[B2GP-PLYP-D3(BJ)//ωB97X-D3(BJ)] gaseous GeCl3(OMe), name: trichloro(methoxy)germane (remark: not checked against measurements): vertical ionisation energy (VIE) = 11.25 eV, adiabatic IP = 10.39 eV, EA_vert = 0.10 eV, adiabatic electron affinity EA_ad = 1.54 eV, first VDE of the corresponding monoanion = 3.25 eV
[B2GP-PLYP-D3(BJ)//ωB97X-D3(BJ)] gaseous FeI2(CO)2, name: dicarbonyldiiodoiron (remark: not checked against measurements; a ground state's spin is unsure): vertical ionisation energy (VIE) = 8.51 eV, adiabatic ionisation energy to the rearranged cation = 8.56 eV